| Crystal | Symmetry | System | Theory | Defect formation energy [eV] |
|---|---|---|---|---|
| MgAgSb | I-4m2 | neutral hydrogen at an interstitial site, under +1.2% of biaxial strain in the (001) plane, 24-atom cell, from the pure elements | PET-MAD-S 1.6 (machine-learned potential) | 1.25 |
| V4C3N | Pm-3m | neutral C vacancy, 32-atom cell, from the pure elements | MACE-MPA-0 (machine-learned potential) | -0.99 |
| Mg3ZnF8 | Pmmm | neutral zinc-on-magnesium antisite defect (site 2 of 3), 36-atom cell, from the pure elements | PBE | 3.68 |
| ZrTi3O8 | Cm | neutral oxygen-site vacancy (site 2 of 8), 36-atom cell, from the pure elements | PBEsol | 5.66 |
| PbSiGe2 | P1 | neutral lead-site vacancy (site 2 of 2), 32-atom cell, from the pure elements | r2SCAN | 2.04 |
| V2MoRu | Fm-3m | neutral molybdenum-site vacancy, 32-atom cell, from the pure elements | PET-MAD-S 1.6 (machine-learned potential) | 2.04 |
| GaAlN2 | P3m1 | neutral aluminum-on-gallium antisite defect (site 1 of 2), 32-atom cell, from the pure elements | MACE-MPA-0 (machine-learned potential) | -1.87 |
| BaCuB2O5 | C2 | neutral O vacancy (site 1 of 3), 27-atom cell, from the pure elements | SevenNet-l3i5+D3(BJ) (machine-learned potential) | 5.07 |